DFT results

1. Cs3NiO3 [P21/c], temperature: 300: Boltzmann equation in r²SCAN+U mean width of the phonons, as a share of their frequency, at 300 K by the Boltzmann equation in r2SCAN+U 6.40 %, share of the lattice thermal conductivity that is tunnelling between modes at 300 K by the Boltzmann equation in r2SCAN+U 43.00 %
2. trigonal Nb2Te6Zr [P-31m]: r²SCAN+D4 shear modulus 21 GPa, Young's modulus 49 GPa
3. rhombohedral AgLaO6Ti2 [R32]: r²SCAN electronic permittivity by r2SCAN 6.64
4. Y4Ni3HfO14 [R-3m], (11-20) surface, no spin: r²SCAN+U surface energy 1.97 J/m2
5. ZrNbSn [I4/mmm]: r²SCAN energy of formation -0.47 eV/atom
6. Hg3SbO2F6 [R-3m]: r²SCAN+rVV10 spin polarisation of the current, negative for the minority spin 0.00 %, root-mean-square Fermi velocity 7.38 10⁵ m/s, lowest plasma frequency of any direction 1.57 eV, resistivity times mean free path 41.6 10⁻¹⁶ Ω m², resistivity times mean free path, along the best axis 30.5 10⁻¹⁶ Ω m², resistivity times mean free path, along the worst axis 150.4 10⁻¹⁶ Ω m²
7. tetragonal CdHg2Te4Zn [I-42m], temperature: 600, bands: hse06, carriers: holes, doping: 19: AMSET without the carriers' screening of phonons (r²SCAN's bands fitted to HSE06's, with spin-orbit coupling) Seebeck coefficient with 10¹⁹ holes per cm³ at 600 K by AMSET 357 μV/K, peak power factor with holes at 600 K by AMSET 12.5 μW/(cm K²), peak power factor with holes at 600 K by AMSET along the best axis 12.9 μW/(cm K²), ratio of the best axis's peak power factor with holes at 600 K by AMSET to the worst axis's at that doping 1.1, peak figure of merit with holes at 600 K for an assumed lattice 0.52
8. Ag2CuAsSe4 [I-42m]: HSE energy of formation -0.15 eV/atom